Computed values

* Y2ZnS4 in Pnma, No. 62, vacant zinc site: r2SCAN with HSE06 band edges E(-/2-) - E_VBM 1.10 eV, E_CBM - E(-/2-) 2.28 eV
* AgCuHgGeS4 in I-4, No. 82, magnesium replacing copper: HSE06 E(+/0) - E_VBM 1.04 eV, E_CBM - E(+/0) 0.00 eV
* SiSe2 in I4/mcm, No. 140, vacant selenium site: HSE06 E(0/-) - E_VBM 2.50 eV, E_CBM - E(0/-) 0.00 eV
* GaVO4 in Cmcm, Mg on Ga's site: r2SCAN with HSE06 band edges (remark: further charges may be stable) E(0/-) - E_VBM 0.69 eV, E_CBM - E(0/-) 4.07 eV